First-principles data

## Sr2TiRuO6 (space group I4/m), under biaxial strain of -1.2% in the (100) plane
MACE-MPA-0 (machine-learned potential) results
elastic strain energy: 2.892 meV/atom
mean in-plane stress (negative in compression): -3.114 GPa

## Cd8SSe4Te3 (space group P3m1), under biaxial strain of +0.5% in the (0001) plane
PET-OMAD-S (machine-learned potential) results
elastic strain energy: 0.356 meV/atom
mean in-plane stress (negative in compression): 0.381 GPa

## CdSnSi2O7 (space group C2), under biaxial strain of +0.75% in the (001) plane
MACE-MPA-0 (machine-learned potential) results
elastic strain energy: 0.852 meV/atom
mean in-plane stress (negative in compression): 1.471 GPa

## LaY2 (space group P-6m2), -1.2% uniaxial strain along [11-20]
PET-OMAD-S (machine-learned potential) results
elastic strain energy: 0.411 meV/atom
longitudinal stress in uniaxial tension (+) or compression (−): -0.382 GPa